YAu₂Si₂ [I4/mmm]; DFT (r2SCAN); calculated Eg: 0.00 eV